Formula; Space group; Functional; Result
RhNiVNb; Pmmm, no. 47; r2SCAN; "electric field gradient V_zz at Nb -2.24 ×10²¹ V/m²; quadrupole asymmetry parameter for niobium 0.19; absolute value of the nuclear quadrupole coupling constant of niobium 17.3 MHz; highest nuclear quadrupole resonance frequency of niobium 2.88 MHz; electric field gradient V_zz at V -0.69 ×10²¹ V/m²; quadrupole asymmetry parameter for vanadium 0.60"
Ag2PrGe2; I4/mmm, no. 139; r2SCAN; "Ge–Ge nearest-neighbor distance 2.44 Å; shortest Ag–Ge distance 2.65 Å; shortest Pr–Ge distance 3.28 Å"
Ni4Pd4Cu5; I4/m; r2SCAN; mean atomic volume 12.3 A^3/atom
TiZr2MgC; P4/mmm, no. 123; r2SCAN; "Zr 4d orbital occupancy per atom 3.2; zirconium 4d band centre (filled states only, Fermi level at zero) -1.82 eV; Ti 3d orbital occupancy per atom 2.8; titanium 3d band centre (filled states only, Fermi level at zero) -1.57 eV; C 2p orbital occupancy per atom 3.4; carbon 2p band centre (filled states only, Fermi level at zero) -3.32 eV"
CuRh9Fe2; P4/mmm, no. 123; r2SCAN; calculated E_g 0.00 eV
Ni7Y3B2; R-3m, no. 166; r2SCAN; "Y 4d orbital occupancy per atom 2.3; yttrium 4d band centre (filled states only, Fermi level at zero) -2.72 eV; Ni 3d orbital occupancy per atom 8.8; nickel 3d band centre (filled states only, Fermi level at zero) -2.39 eV; B 2p orbital occupancy per atom 2.7; boron 2p band centre (filled states only, Fermi level at zero) -4.40 eV"
AuPtLa; Imm2, no. 44; r2SCAN; "Au 5d orbital occupancy per atom 9.6; gold 5d band centre (filled states only, Fermi level at zero) -4.72 eV"
BiAuTi6; Pm-3, no. 200; r2SCAN; "electric field gradient V_zz at Ti -2.58 ×10²¹ V/m²; quadrupole asymmetry parameter for titanium 0.32; absolute value of the nuclear quadrupole coupling constant of titanium 15.4 MHz; highest nuclear quadrupole resonance frequency of titanium 3.27 MHz"
Ni4La2GeAs3; P-4m2, no. 115; r2SCAN; "germanium 4s band centre (filled states only, Fermi level at zero) -8.73 eV; Ge 4p orbital occupancy per atom 2.8; germanium 4p band centre (filled states only, Fermi level at zero) -3.52 eV; As 4s orbital occupancy per atom 1.5; arsenic 4s band centre (filled states only, Fermi level at zero) -11.69 eV; As 4p orbital occupancy per atom 3.7"
Sc4N2S3; C2/m, no. 12; r2SCAN; C46 -2.5 GPa
InZn2Sc; Ama2, no. 40; r2SCAN; "spectral extent of optical hyperbolicity 0.00 eV; absorptive part ε_2 of the interband dielectric function averaged from 800 to 2500 nm 37"
TaCa2N3; Cmc21, no. 36; r2SCAN; electron effective mass m* 1.40 m_0
CuRh3La2P4; P-4m2, no. 115; r2SCAN; worst-axis ρ_0λ 53.4 ×10⁻¹⁶ Ω m²
C8H20S2Si2; P-1, no. 2; r2SCAN+rVV10; "C45 0.3 GPa; C46 0.7 GPa; C56 1.3 GPa"
Pd2LaLi6; P4/mmm, no. 123; r2SCAN; "average Bader volume of Li 4.4 Å³; average Bader volume of La 23.4 Å³; average Bader volume of Pd 41.9 Å³"
antifluorite K2O; Fm-3m; HSE06; calculated E_g 3.15 eV